Computed values

Compound & Space group & Functional & Number of 2p electrons per oxygen atom in filled states & Oxygen 2p band centre (filled states only, valence band top at zero) [eV] \\
\hline
YCoB$_{5}$O$_{10}$ & P2$_{1}$/c & r²SCAN+U & 4.9 & -3.63 \\